First-principles data

Calculations on Sc3Ti5C8 (space group R-3m) with r²SCAN yield a ΔE_f of -0.78 eV atom⁻¹.
Calculations on Ba2TiNbO6 (space group P4/mmm, tetragonal) with N12 yield a ΔE_f of -2.97 eV atom⁻¹.